{"formula": "Co-Ni-Pt-Cu compound Co₄Ni₃Pt₃Cu₂", "sg": "I4/mmm, #139", "xc": "EAM (force field)", "transverse acoustic velocity vT in polycrystalline form [km s⁻¹]": 2.081, "elastic Debye temperature θD [K]": 306.9}
{"formula": "ScCN₂F", "sg": "Cmcm, #63", "xc": "DFT-LDA", "transverse acoustic velocity vT in polycrystalline form [km s⁻¹]": 4.177, "elastic Debye temperature θD [K]": 647.4}